Computed values

[r²SCAN] AlAu3Pd4 (I4/mmm, no. 139): G-modulus = 44 GPa, Young's modulus (Y) = 120 GPa
[B3LYP, of the electrons alone, at long wavelengths] O6SnTi2 (P-31m, no. 162): birefringence δ = 0.238, refractive index (RI) = 2.292
[HSE06] cesium fluorosulfate (P2_1/c, no. 14): calculated E_g (direct) = 7.60 eV
[r2SCAN+rVV10] GaO4ScZn (P4_122, no. 91): ρ_calc = 5.27 g/cm3, energy above the convex hull of competing phases = 43 meV/atom, E_coh = 5.53 eV/atom
[r²SCAN] Ba3CoO5 (I4/mcm, no. 140) (remark: the magnetic order is undecided): largest atomic magnetic moment = 2.93 μB, volume magnetization μ_0M = 0.38 T, energy change from FM to the most stable non-FM ordering = -2 meV per magnetic atom
[r²SCAN] TiFeCoAl (F-43m), (111) surface, no spin (remark: may be polar): surface energy per unit area = 3.41 J m⁻²
[r²SCAN] CrO6Sr3 (Cmc2_1, no. 36) (remark: without LO-TO splitting): ω_max(Γ) = 923 1/cm
[r2SCAN+rVV10] CCoTm (P4_2/mmc, no. 131): volume per atom = 14.4 Å³ per atom
[Boltzmann equation in PET-MAD, on a structure that the potential relaxed and DFT didn't] cadmium germanium arsenide (I-42d, no. 122), temperature: 300: direction-averaged lattice thermal conductivity at 300 K from the phonon BTE with a machine-learning interatomic potential = 8.31 W/(m K), highest principal lattice thermal conductivity at 300 K from the Peierls–Boltzmann equation with a machine-learned force field = 8.45 W/(m K), smallest principal value of the MLIP-based BTE lattice thermal conductivity tensor at 300 K = 8.24 W/(m K), κ_ph anisotropy ratio (max/min, 300 K, MLFF + BTE) = 1.03, MLIP-BTE average κ_lat at 300 K with no isotope scattering = 8.41 W/(m K), average phonon broadening relative to mode frequency at 300 K from the BTE with a machine-learning force field = 1.20 %; vs experiment: thermal conductivity = 4.18 W/(m K)
[r²SCAN] tetragonal pentamolybdenum trisilicide, (111) surface: surface energy per unit area = 2.60 J m⁻²
[r²SCAN] CrCuS4Ti (Imma, no. 74): K_0 = 97 GPa
[AMSET without the carriers' screening of phonons (r2SCAN's bands fitted to HSE06's, with spin-orbit coupling)] wolframite-type magnesium tungstate (P2/c, no. 13): n-type carrier mobility at 900 K computed with AMSET = 0.0 cm² V⁻¹ s⁻¹, peak n-type thermoelectric power factor S²σ at 900 K from AMSET = 1.6 μW/(cm K²), AMSET thermopower at n = 10¹⁹ cm⁻³ and T = 900 K = -583 μV K⁻¹, maximum n-type thermoelectric figure of merit at 900 K for an assumed κ_L = 0.14, AMSET electron mobility along the second-best axis at 900 K = 0.0 cm² V⁻¹ s⁻¹, Fröhlich scattering rate for electrons in the pristine material at 900 K = 999.9 per ps
[r²SCAN] CdMgTe2 (R3m, no. 160): volume per atom = 34.5 Å³ per atom
[DD-r2SCANH with spin-orbit coupling] AgCs3Se2 (R-3c, no. 167): DD-r²SCANH E_g(min. direct) − E_g(fundamental) = 0.00 eV
[r2SCANh] Li2Te3Th (C2/m, no. 12): calculated bandgap energy = 2.16 eV
[r²SCAN] β-AgLi (Pm-3m, no. 221): unscreened plasma frequency ω_p from the r²SCAN functional = 7.74 eV, 300 K resistivity of 8-nm-wide square nanowires calculated with the r²SCAN functional = 16.5 μΩ-cm, resistivity due to phonon scattering at 77 K, calculated with Ziman's formula = 1.49 μΩ-cm, r2SCAN Drude scattering time τ at 300 K = 10.7 fs, temperature coefficient of the phonon-limited resistivity at 300 K in r2SCAN = 0.362 % per K, ratio of the largest to the smallest principal resistivity calculated with r2SCAN = 1.00